First-principles data

With r²SCAN, we obtain for Y2ZnRuO6 in P21 a maximum atomic magnetic moment μ<sub>max</sub> of 1.14 μ_B, a spontaneous magnetization of 0.00 T and a magnetic energy difference ΔE = E<sub>other</sub> − E<sub>FM</sub> (lowest-energy other order) of -20 meV per magnetic atom.
Calculations on Mn<sub>2</sub>F<sub>3</sub> in F-43m, cubic with HSE yield a maximum atomic magnetic moment μ<sub>max</sub> of 4.00 μ_B, a spontaneous magnetization of 0.00 T and a magnetic energy difference ΔE = E<sub>other</sub> − E<sub>FM</sub> (lowest-energy other order) of -74 meV per magnetic atom.
With r²SCAN, we obtain for Sc<sub>2</sub>YGe in P4/mmm, tetragonal (remark: the magnetic order is undecided) a maximum atomic magnetic moment μ<sub>max</sub> of 0.26 μ_B, a spontaneous magnetization of 0.11 T, an unsigned degree of spin polarisation at E<sub>F</sub> of 27 % and a magnetic energy difference ΔE = E<sub>other</sub> − E<sub>FM</sub> (lowest-energy other order) of 0.0 meV per magnetic atom.
With HSE06+D3, we obtain for PdFe<sub>2</sub>S<sub>4</sub> in P2<sub>1</sub>/c, monoclinic a maximum atomic magnetic moment μ<sub>max</sub> of 3.26 μ_B, a spontaneous magnetization of 0.00 T and a magnetic energy difference ΔE = E<sub>other</sub> − E<sub>FM</sub> (lowest-energy other order) of -213 meV per magnetic atom.
With r2SCAN+rVV10, we obtain for CrAlPtSe<sub>4</sub> in P3m1, trigonal (remark: the magnetic order is undecided) a maximum atomic magnetic moment μ<sub>max</sub> of 3.00 μ_B, a spontaneous magnetization of 0.07 T, an unsigned degree of spin polarisation at E<sub>F</sub> of 17 % and a magnetic energy difference ΔE = E<sub>other</sub> − E<sub>FM</sub> (lowest-energy other order) of 0.0 meV per magnetic atom.
With r²SCAN, we obtain for Ta<sub>17</sub>CrN<sub>9</sub> in Cm, monoclinic a maximum atomic magnetic moment μ<sub>max</sub> of 2.18 μ_B, a spontaneous magnetization of 0.00 T, an unsigned degree of spin polarisation at E<sub>F</sub> of 0.00 % and a magnetic energy difference ΔE = E<sub>other</sub> − E<sub>FM</sub> (lowest-energy other order) of -34 meV per magnetic atom.
With r²SCAN, we obtain for AgCrGe<sub>2</sub> in Pmm2, orthorhombic a maximum atomic magnetic moment μ<sub>max</sub> of 3.01 μ_B, a spontaneous magnetization of 0.00 T and an unsigned degree of spin polarisation at E<sub>F</sub> of 3 %.
With r2SCAN+rVV10, we obtain for GeIrF<sub>8</sub> in C2/c, monoclinic (remark: the magnetic order is undecided) a maximum atomic magnetic moment μ<sub>max</sub> of 0.44 μ_B, a spontaneous magnetization of 0.00 T and a magnetic energy difference ΔE = E<sub>other</sub> − E<sub>FM</sub> (lowest-energy other order) of -1 meV per magnetic atom.
With r²SCAN, we obtain for Ru<sub>2</sub>CaSi in Pmma, orthorhombic (remark: the magnetic order is undecided) a maximum atomic magnetic moment μ<sub>max</sub> of 0.97 μ_B, a spontaneous magnetization of 0.28 T, an unsigned degree of spin polarisation at E<sub>F</sub> of 22 % and a magnetic energy difference ΔE = E<sub>other</sub> − E<sub>FM</sub> (lowest-energy other order) of 3.4 meV per magnetic atom.
Calculations on AlTi<sub>2</sub>Ho in P6<sub>3</sub>/mmc, hexagonal with r²SCAN (remark: 4f moments left out; the magnetic order is undecided) yield a maximum atomic magnetic moment μ<sub>max</sub> of 0.34 μ_B, a spontaneous magnetization of 0.10 T, an unsigned degree of spin polarisation at E<sub>F</sub> of 15 % and a magnetic energy difference ΔE = E<sub>other</sub> − E<sub>FM</sub> (lowest-energy other order) of 1 meV per magnetic atom.
With r²SCAN, we obtain for Bi8IrO15 in Cm, No. 8 a maximum atomic magnetic moment μ<sub>max</sub> of 0.78 μ_B, a spontaneous magnetization of 0.00 T, an unsigned degree of spin polarisation at E<sub>F</sub> of 0.00 % and a magnetic energy difference ΔE = E<sub>other</sub> − E<sub>FM</sub> (lowest-energy other order) of -13.5 meV per magnetic atom.
With r²SCAN, we obtain for Fe<sub>2</sub>Mn<sub>9</sub>Th<sub>3</sub>B<sub>4</sub> in P6/mmm, hexagonal a maximum atomic magnetic moment μ<sub>max</sub> of 2.78 μ_B, a spontaneous magnetization of 1.28 T, an unsigned degree of spin polarisation at E<sub>F</sub> of 46 % and a magnetic energy difference ΔE = E<sub>other</sub> − E<sub>FM</sub> (lowest-energy other order) of 29 meV per magnetic atom.
Calculations on NiCrC in Pbcm, orthorhombic with r²SCAN yield a maximum atomic magnetic moment μ<sub>max</sub> of 1.04 μ_B, a spontaneous magnetization of 0.00 T, an unsigned degree of spin polarisation at E<sub>F</sub> of 0.00 % and a magnetic energy difference ΔE = E<sub>other</sub> − E<sub>FM</sub> (lowest-energy other order) of -24 meV per magnetic atom.
With HSE, we obtain for NaCoO<sub>2</sub> (sodium cobalt oxide) in Pna2<sub>1</sub>, orthorhombic a maximum atomic magnetic moment μ<sub>max</sub> of 2.85 μ_B, a spontaneous magnetization of 0.00 T and a magnetic energy difference ΔE = E<sub>other</sub> − E<sub>FM</sub> (lowest-energy other order) of -174 meV per magnetic atom.
With r²SCAN, we obtain for VTi<sub>2</sub>Sr<sub>3</sub>N<sub>6</sub> in P4/nmm, tetragonal a maximum atomic magnetic moment μ<sub>max</sub> of 0.61 μ_B, a spontaneous magnetization of 0.00 T, an unsigned degree of spin polarisation at E<sub>F</sub> of 0.00 % and a magnetic energy difference ΔE = E<sub>other</sub> − E<sub>FM</sub> (lowest-energy other order) of -17 meV per magnetic atom.
Calculations on Tl2NiF6 in F-43m with r²SCAN yield a maximum atomic magnetic moment μ<sub>max</sub> of 1.68 μ_B, a spontaneous magnetization of 0.00 T and a magnetic energy difference ΔE = E<sub>other</sub> − E<sub>FM</sub> (lowest-energy other order) of -27.8 meV per magnetic atom.
With r2SCAN+rVV10, we obtain for 2H-vanadium(IV) selenide a maximum atomic magnetic moment μ<sub>max</sub> of 1.05 μ_B, a spontaneous magnetization of 0.00 T and a magnetic energy difference ΔE = E<sub>other</sub> − E<sub>FM</sub> (lowest-energy other order) of -1.8 meV per magnetic atom.
Calculations on LiCr2NbVO8 in Cc with r2SCAN+U (remark: the magnetic order is undecided) yield a maximum atomic magnetic moment μ<sub>max</sub> of 2.41 μ_B, a spontaneous magnetization of 0.00 T and a magnetic energy difference ΔE = E<sub>other</sub> − E<sub>FM</sub> (lowest-energy other order) of -20 meV per magnetic atom.
With r2SCAN+U, we obtain for BiFe2TaO8 in Imm2 a maximum atomic magnetic moment μ<sub>max</sub> of 4.00 μ_B, a spontaneous magnetization of 0.00 T and a magnetic energy difference ΔE = E<sub>other</sub> − E<sub>FM</sub> (lowest-energy other order) of -89.9 meV per magnetic atom.
Calculations on Ag<sub>2</sub>CuO<sub>4</sub>Se in P2<sub>1</sub>/m, monoclinic with r2SCAN+rVV10 yield a maximum atomic magnetic moment μ<sub>max</sub> of 0.58 μ_B, a spontaneous magnetization of 0.00 T and a magnetic energy difference ΔE = E<sub>other</sub> − E<sub>FM</sub> (lowest-energy other order) of -5 meV per magnetic atom.
Calculations on Mn<sub>2</sub>BeF<sub>6</sub> in Ccce, orthorhombic with r2SCAN+U yield a maximum atomic magnetic moment μ<sub>max</sub> of 4.28 μ_B, a spontaneous magnetization of 0.00 T and a magnetic energy difference ΔE = E<sub>other</sub> − E<sub>FM</sub> (lowest-energy other order) of -7 meV per magnetic atom.
With r²SCAN, we obtain for Pt<sub>4</sub>Ge in I4/mmm, tetragonal a maximum atomic magnetic moment μ<sub>max</sub> of 0.30 μ_B, a spontaneous magnetization of 0.06 T and an unsigned degree of spin polarisation at E<sub>F</sub> of 12 %.
With r²SCAN, we obtain for Ag<sub>4</sub>Ti in I4/m, tetragonal a maximum atomic magnetic moment μ<sub>max</sub> of 1.01 μ_B, a spontaneous magnetization of 0.00 T, an unsigned degree of spin polarisation at E<sub>F</sub> of 0.00 % and a magnetic energy difference ΔE = E<sub>other</sub> − E<sub>FM</sub> (lowest-energy other order) of -65 meV per magnetic atom.
With r²SCAN, we obtain for Fe4Rh3Pd in Im-3m a maximum atomic magnetic moment μ<sub>max</sub> of 3.38 μ_B, a spontaneous magnetization of 1.77 T, an unsigned degree of spin polarisation at E<sub>F</sub> of 82 % and a magnetic energy difference ΔE = E<sub>other</sub> − E<sub>FM</sub> (lowest-energy other order) of 36 meV per magnetic atom.
Calculations on Ga<sub>4</sub>PdMn in I4/mmm, tetragonal with r²SCAN yield a maximum atomic magnetic moment μ<sub>max</sub> of 2.72 μ_B, a spontaneous magnetization of 0.00 T, an unsigned degree of spin polarisation at E<sub>F</sub> of 0.00 % and a magnetic energy difference ΔE = E<sub>other</sub> − E<sub>FM</sub> (lowest-energy other order) of -203 meV per magnetic atom.
Calculations on HfFeNiO<sub>5</sub> in Pbam, orthorhombic with r2SCAN+U yield a maximum atomic magnetic moment μ<sub>max</sub> of 3.75 μ_B, a spontaneous magnetization of 0.00 T and a magnetic energy difference ΔE = E<sub>other</sub> − E<sub>FM</sub> (lowest-energy other order) of -64.8 meV per magnetic atom.
Calculations on Fe2TaSn in Fm-3m with r²SCAN yield a maximum atomic magnetic moment μ<sub>max</sub> of 1.92 μ_B, a spontaneous magnetization of 0.00 T, an unsigned degree of spin polarisation at E<sub>F</sub> of 0.00 % and a magnetic energy difference ΔE = E<sub>other</sub> − E<sub>FM</sub> (lowest-energy other order) of -167.4 meV per magnetic atom.
Calculations on Cr2SnSe5 in P21/m with r2SCAN+rVV10 (remark: the magnetic order is undecided) yield a maximum atomic magnetic moment μ<sub>max</sub> of 3.09 μ_B, a spontaneous magnetization of 0.39 T, an unsigned degree of spin polarisation at E<sub>F</sub> of 100 % and a magnetic energy difference ΔE = E<sub>other</sub> − E<sub>FM</sub> (lowest-energy other order) of 0.0 meV per magnetic atom.
Calculations on Fe<sub>2</sub>TiO<sub>5</sub> (iron(III) titanate) in Cc, monoclinic with r2SCAN+U yield a maximum atomic magnetic moment μ<sub>max</sub> of 3.97 μ_B, a spontaneous magnetization of 0.00 T and a magnetic energy difference ΔE = E<sub>other</sub> − E<sub>FM</sub> (lowest-energy other order) of -143 meV per magnetic atom.
Calculations on SnCr<sub>6</sub>Mg in Cmcm, orthorhombic with r²SCAN yield a maximum atomic magnetic moment μ<sub>max</sub> of 2.91 μ_B and a spontaneous magnetization of 0.00 T.
Calculations on FeVO3 in R3c with r2SCANh yield a maximum atomic magnetic moment μ<sub>max</sub> of 3.85 μ_B, a spontaneous magnetization of 0.00 T and a magnetic energy difference ΔE = E<sub>other</sub> − E<sub>FM</sub> (lowest-energy other order) of -178 meV per magnetic atom. Experiment gives FeVO3 (phase not stated) a saturation moment per atom of 0.03 μB (4.2 K, at 11 kG, weak net moment, vibrating coil magnetometer).
Calculations on Mo<sub>2</sub>O<sub>3</sub> (dimolybdenum trioxide) in R-3c, rhombohedral with r2SCANh yield a maximum atomic magnetic moment μ<sub>max</sub> of 0.96 μ_B and a spontaneous magnetization of 0.00 T.